{"formula": "Ag3Pd3Sn2", "sg": "Pmm2", "xc": "PET-OMat-S (machine-learned potential)", "minimum optical phonon frequency ω_min at the Γ point (imaginary modes negative) [cm⁻¹]": 68.84}
{"formula": "tetragonal Ag2K2SeTe", "sg": "P4mm, #99", "case": "under uniaxial strain of +0.8% in the [001] direction", "xc": "PET-OMat-S+D3(BJ) (machine-learned potential)", "minimum optical phonon frequency ω_min at the Γ point (imaginary modes negative) [cm⁻¹]": 34.87}
{"formula": "cubic AlNi2Ge", "sg": "Fm-3m, #225", "xc": "PET-OMat-S (machine-learned potential)", "minimum optical phonon frequency ω_min at the Γ point (imaginary modes negative) [cm⁻¹]": 137.3}
{"formula": "rhombohedral SnCdPSb", "sg": "R3m, #160", "xc": "PET-OMAD-S (machine-learned potential)", "minimum optical phonon frequency ω_min at the Γ point (imaginary modes negative) [cm⁻¹]": 33.55}
{"formula": "rhombohedral AlInO3", "sg": "R3m, #160", "case": "under biaxial strain of -1.5% in the (10-10) plane", "xc": "MACE-MPA-0 (machine-learned potential)", "minimum optical phonon frequency ω_min at the Γ point (imaginary modes negative) [cm⁻¹]": 178.8}
{"formula": "trigonal Cd3S2Te", "sg": "P3m1, #156", "case": "under biaxial strain of -3% in the (0001) plane", "xc": "CHGNet 0.3.0 (machine-learned potential)", "minimum optical phonon frequency ω_min at the Γ point (imaginary modes negative) [cm⁻¹]": 16.01}
{"formula": "monoclinic ordered W0.5Mo0.5N", "sg": "Cc, #9", "xc": "MACE-MPA-0 (machine-learned potential)", "remark": "doubtful", "minimum optical phonon frequency ω_min at the Γ point (imaginary modes negative) [cm⁻¹]": 72.22}
{"formula": "cubic SrF2", "sg": "Fm-3m", "case": "+2% biaxial strain in the (110) plane", "xc": "DFT (LDA)", "minimum optical phonon frequency ω_min at the Γ point (imaginary modes negative) [cm⁻¹]": 212.3}
{"formula": "Cd2HgZnS4", "sg": "P3m1", "xc": "Stillinger-Weber (force field)", "minimum optical phonon frequency ω_min at the Γ point (imaginary modes negative) [cm⁻¹]": 51.13}
{"formula": "rhombohedral GaFeBi2O6", "sg": "R3, #146", "xc": "MACE-MPA-0 (machine-learned potential)", "minimum optical phonon frequency ω_min at the Γ point (imaginary modes negative) [cm⁻¹]": 83.34}
{"formula": "trigonal ordered Ga0.5Al0.5P", "sg": "P3m1, #156", "xc": "DFT-PBE", "minimum optical phonon frequency ω_min at the Γ point (imaginary modes negative) [cm⁻¹]": 92.73}
{"formula": "wurtzite InN", "sg": "P63mc", "case": "at 4.5 GPa", "xc": "DFT-r2SCAN", "minimum optical phonon frequency ω_min at the Γ point (imaginary modes negative) [cm⁻¹]": 84.89}
{"formula": "orthorhombic CaSe3", "sg": "Pmm2, #25", "xc": "SevenNet-0 (machine-learned potential)", "minimum optical phonon frequency ω_min at the Γ point (imaginary modes negative) [cm⁻¹]": -119.1}
{"formula": "orthorhombic NiVRbO6", "sg": "Imma, #74", "xc": "PET-OMat-S (machine-learned potential)", "minimum optical phonon frequency ω_min at the Γ point (imaginary modes negative) [cm⁻¹]": -237.3}
{"formula": "MnZnO2", "sg": "P3m1", "xc": "SevenNet-l3i5 (machine-learned potential)", "minimum optical phonon frequency ω_min at the Γ point (imaginary modes negative) [cm⁻¹]": 78.43}
{"formula": "tetragonal Cd2Pd", "sg": "I4/mcm, #140", "xc": "SevenNet-0 (machine-learned potential)", "minimum optical phonon frequency ω_min at the Γ point (imaginary modes negative) [cm⁻¹]": 51.78}
{"formula": "boron antimonide", "case": "free-standing 2D crystal", "xc": "DFT-PBE", "minimum optical phonon frequency ω_min at the Γ point (imaginary modes negative) [cm⁻¹]": 83.66}
{"formula": "rhombohedral HgBaTe2", "sg": "R-3m, #166", "xc": "PET-MAD-S 1.6 (machine-learned potential)", "minimum optical phonon frequency ω_min at the Γ point (imaginary modes negative) [cm⁻¹]": 45.28}
{"formula": "rhombohedral SnMg2GeO6", "sg": "R3, #146", "xc": "PET-OMat-S (machine-learned potential)", "minimum optical phonon frequency ω_min at the Γ point (imaginary modes negative) [cm⁻¹]": 160.9}
{"formula": "indium arsenide", "case": "uniaxial [111] strain of +2%, laterally clamped", "xc": "DFT-PBEsol", "minimum optical phonon frequency ω_min at the Γ point (imaginary modes negative) [cm⁻¹]": 202.4}
{"formula": "tetragonal ZnCd2Te3", "sg": "I-4m2, #119", "case": "under uniaxial strain of -3% in the [001] direction", "xc": "DFT-r2SCAN", "minimum optical phonon frequency ω_min at the Γ point (imaginary modes negative) [cm⁻¹]": 36.19}
{"formula": "trigonal silver aluminum sulfide", "sg": "P3m1, #156", "xc": "DFT-r2SCAN", "minimum optical phonon frequency ω_min at the Γ point (imaginary modes negative) [cm⁻¹]": 34.42, "direction-averaged optical dielectric constant": 6.810, "n∞ (orientational average)": 2.610, "experiment": "AgAlS2 (chalcopyrite, I-42d): refractive index = 2.3"}
{"formula": "omega-niobium", "sg": "P6/mmm, #191", "xc": "DFT-PBEsol", "minimum optical phonon frequency ω_min at the Γ point (imaginary modes negative) [cm⁻¹]": -173.3}
{"formula": "LiInO2", "sg": "P4/nmm", "case": "+1.5% biaxial strain in the (001) plane, other dimensions held", "xc": "PBE+D3(BJ)", "minimum optical phonon frequency ω_min at the Γ point (imaginary modes negative) [cm⁻¹]": 42.72}